Y3La5Mg4 (I4/mmm)
functional: HSE06 hybrid DFT
near-Fermi-level density of states (DOS, window half-width ≈ 0.4 eV): 0.989 states/eV per atom
MgLa2–MgY2 mixing energy (P4/mmm endmembers as reference): 0.122 meV per atom

AgPtCuAl (Pmmm)
functional: OFR2
near-Fermi-level density of states (DOS, window half-width ≈ 0.4 eV): 0.353 states/eV per atom

ordered Sr0.75Ca0.25Ag2 (Cm)
functional: DFT (PBEsol)
near-Fermi-level density of states (DOS, window half-width ≈ 0.4 eV): 0.381 states/eV per atom
G_Hill: 19.64 GPa
Young's modulus (Voigt–Reuss–Hill average): 52.37 GPa
highest Gamma-point phonon wavenumber of the calculated cell: 158.0 cm⁻¹
CaAg2–SrAg2 mixing energy (Imma endmembers as reference): 4.404 meV per atom
ν_VRH: 0.334

Ni3IrCo5 (P31m)
functional: PBEsol+SOC
near-Fermi-level density of states (DOS, window half-width ≈ 0.4 eV): 1.315 states/eV per atom
highest spin moment of any atom: 1.703 Bohr magnetons
largest orbital moment magnitude on any atom: 0.133 Bohr magnetons

Ga6Sb3SeS2 (C2/m)
functional: DFT (PBEsol)
near-Fermi-level density of states (DOS, window half-width ≈ 0.4 eV): 0.385 states/eV per atom
highest Gamma-point phonon wavenumber of the calculated cell: 189.5 cm⁻¹

PdYMgSi2 (F222)
functional: DFT (PBEsol)
near-Fermi-level density of states (DOS, window half-width ≈ 0.4 eV): 0.238 states/eV per atom
highest Gamma-point phonon wavenumber of the calculated cell: 487.3 cm⁻¹

AlB5P5As (Pm)
functional: DFT (PBEsol)
near-Fermi-level density of states (DOS, window half-width ≈ 0.4 eV): 0.094 states/eV per atom
G_Hill: 96.55 GPa
Young's modulus (Voigt–Reuss–Hill average): 234.7 GPa
ν_VRH: 0.215
empirical Vickers hardness estimate: 14.58 GPa
polycrystalline longitudinal sound velocity: 9.024 km s⁻¹

HfLaSr2O6 (C2/m)
functional: DFT-LDA
near-Fermi-level density of states (DOS, window half-width ≈ 0.4 eV): 0.952 states/eV per atom

IrWO4 (I41md)
functional: PBEsol+SOC
near-Fermi-level density of states (DOS, window half-width ≈ 0.4 eV): 0.450 states/eV per atom
highest spin moment of any atom: 0.000 Bohr magnetons

Y3LuO (Pm-3m)
functional: HSEsol
near-Fermi-level density of states (DOS, window half-width ≈ 0.4 eV): 0.944 states/eV per atom
highest Gamma-point phonon wavenumber of the calculated cell: 279.4 cm⁻¹

Pd2NiTi3Ge3 (Amm2)
functional: r2SCAN+rVV10
near-Fermi-level density of states (DOS, window half-width ≈ 0.4 eV): 0.590 states/eV per atom
TiPdGe–TiNiGe mixing energy (P-62m endmembers as reference): 2.662 meV per atom

HfZrNbN3 (P-6m2)
functional: r2SCAN+SOC
near-Fermi-level density of states (DOS, window half-width ≈ 0.4 eV): 0.352 states/eV per atom

GaIn2Y6P3 (C2/m), under biaxial strain of -0.5% in the (010) plane
functional: HSE06 hybrid DFT
near-Fermi-level density of states (DOS, window half-width ≈ 0.4 eV): 0.375 states/eV per atom
strain energy: 0.505 meV per atom
average in-plane stress (σ_xx + σ_yy)/2 (tensile > 0): -0.678 GPa

MgCa3 (P63/mmc)
functional: DFT (PBEsol)
near-Fermi-level density of states (DOS, window half-width ≈ 0.4 eV): 1.147 states/eV per atom
G_Hill: 7.10 GPa
Young's modulus (Voigt–Reuss–Hill average): 19.14 GPa
elastic tensor component C11: 33.17 GPa
elastic tensor component C12: 20.49 GPa
elastic tensor component C13: 8.14 GPa

Ta2Si (I4/mcm)
functional: DFT-LDA
near-Fermi-level density of states (DOS, window half-width ≈ 0.4 eV): 0.613 states/eV per atom

Al4AgCuSr2Si2 (C2)
functional: r2SCAN+D3(BJ)-ATM
near-Fermi-level density of states (DOS, window half-width ≈ 0.4 eV): 0.220 states/eV per atom
SrAgAl2Si–SrCuAl2Si mixing energy (Imm2 endmembers as reference): -1.121 meV per atom